| Crystal | System | Theory | Remark | Isotropic ⁷³Ge hyperfine coupling a [MHz] | Axial ⁷³Ge hyperfine coupling b (A∥ = a + 2b) [MHz] |
|---|---|---|---|---|---|
| Ge | Ga-vacancy complex (V_Ge–Ga_Ge), at the measured lattice, charge 0, spin 1/2, about Cs symmetry, nucleus: Ge with 3 Ge at 2.47 to 2.48 Å, with the most spin | PBEsol on HSE06 geometries | sensitive to the k-mesh; rough, as it's sensitive to the k-mesh; the isotropic part lacks core polarization | -122 | -8.53 |